{"formula": "VMoAl", "sg": "Cmcm", "xc": "r²SCAN", "average QTAIM atomic volume of V [Å³]": 11.5, "average QTAIM atomic volume of Mo [Å³]": 20.3, "average QTAIM atomic volume of Al [Å³]": 11.8}
{"formula": "thenardite-type cadmium orthosilicate", "xc": "r²SCAN", "average QTAIM atomic volume of Cd [Å³]": 14.7, "average QTAIM atomic volume of Si [Å³]": 2.8, "average QTAIM atomic volume of O [Å³]": 13.8}
{"formula": "Ni₆OF₁₁", "sg": "#1", "xc": "r2SCAN+U", "average QTAIM atomic volume of Ni [Å³]": 8.7, "average QTAIM atomic volume of O [Å³]": 12.5, "average QTAIM atomic volume of F [Å³]": 12.3}
{"formula": "MoRu5", "sg": "Cm", "xc": "r²SCAN", "average QTAIM atomic volume of Mo [Å³]": 12.7, "average QTAIM atomic volume of Ru [Å³]": 14.0}
{"formula": "NASICON-type Na₄Fe₂P₃O₁₂", "xc": "r2SCAN+U", "average QTAIM atomic volume of Na [Å³]": 8.6, "average QTAIM atomic volume of Fe [Å³]": 8.5, "average QTAIM atomic volume of P [Å³]": 2.8, "average QTAIM atomic volume of O [Å³]": 15.4}
{"formula": "UP₂S₇", "sg": "#70", "xc": "r2SCAN+rVV10", "average QTAIM atomic volume of U [Å³]": 18.9, "average QTAIM atomic volume of P [Å³]": 10.0, "average QTAIM atomic volume of S [Å³]": 28.5}
{"formula": "NbZr₂C₃", "sg": "#62", "xc": "r²SCAN", "average QTAIM atomic volume of Zr [Å³]": 11.1, "average QTAIM atomic volume of Nb [Å³]": 11.6, "average QTAIM atomic volume of C [Å³]": 13.5}
{"formula": "Ba4Sr5Ca2", "sg": "C2/m", "xc": "r²SCAN", "average QTAIM atomic volume of Ba [Å³]": 55.3, "average QTAIM atomic volume of Sr [Å³]": 56.0, "average QTAIM atomic volume of Ca [Å³]": 67.2}
{"formula": "AlPt₂Ba₅O₁₁", "sg": "#62", "xc": "r²SCAN", "average QTAIM atomic volume of Ba [Å³]": 23.5, "average QTAIM atomic volume of Pt [Å³]": 11.8, "average QTAIM atomic volume of Al [Å³]": 3.4, "average QTAIM atomic volume of O [Å³]": 14.4}
{"formula": "SiCH₂Cl₃", "sg": "#14", "xc": "r2SCAN+rVV10", "average QTAIM atomic volume of Si [Å³]": 4.5, "average QTAIM atomic volume of C [Å³]": 12.0, "average QTAIM atomic volume of H [Å³]": 7.3, "average QTAIM atomic volume of Cl [Å³]": 33.0}
{"formula": "IrTl₂LiCl₆", "sg": "#164", "xc": "r2SCAN+rVV10", "average QTAIM atomic volume of Li [Å³]": 3.4, "average QTAIM atomic volume of Tl [Å³]": 30.6, "average QTAIM atomic volume of Ir [Å³]": 14.5, "average QTAIM atomic volume of Cl [Å³]": 26.5}
{"formula": "IrSc₄Cl₄", "sg": "#15", "xc": "r²SCAN", "average QTAIM atomic volume of Sc [Å³]": 11.7, "average QTAIM atomic volume of Ir [Å³]": 35.6, "average QTAIM atomic volume of Cl [Å³]": 27.7}
{"formula": "BiSn₃Mg₆", "sg": "#36", "xc": "r²SCAN", "average QTAIM atomic volume of Mg [Å³]": 8.7, "average QTAIM atomic volume of Sn [Å³]": 53.1, "average QTAIM atomic volume of Bi [Å³]": 56.3}
{"formula": "Ru₃ScY₂", "sg": "#65", "xc": "r²SCAN", "average QTAIM atomic volume of Y [Å³]": 14.0, "average QTAIM atomic volume of Sc [Å³]": 10.5, "average QTAIM atomic volume of Ru [Å³]": 24.0}
{"formula": "SnGa₃Pd₄Y₂", "sg": "#115", "xc": "r²SCAN", "average QTAIM atomic volume of Y [Å³]": 16.3, "average QTAIM atomic volume of Pd [Å³]": 21.9, "average QTAIM atomic volume of Ga [Å³]": 16.2, "average QTAIM atomic volume of Sn [Å³]": 20.9}
{"formula": "Al₈Ga₃La₃", "sg": "#71", "xc": "r²SCAN", "average QTAIM atomic volume of La [Å³]": 23.0, "average QTAIM atomic volume of Ga [Å³]": 23.1, "average QTAIM atomic volume of Al [Å³]": 19.5}